the reaction HI* → H* + I* on Ru(0001) precovered with 2.5 acac per nm², 1.59 nm² cell, acac: acetylacetonate / optB88-vdW//rev-vdW-DF2 (remark: the same calculation in rev-vdW-DF2 missed its lab check on clean surfaces' barriers; the layer rearranges into a higher form than its reference, and a lower one may exist; a lower path, on which other bonds change too, may exist; the clean surface's value is doubtful; the saddle is mainly another motion than the bond's breaking; it binds differently on the clean surface; the clean surface's cell may differ in width) / difference in gas-referenced transition-state energy between the covered and clean surfaces (covered − clean) 0.68 eV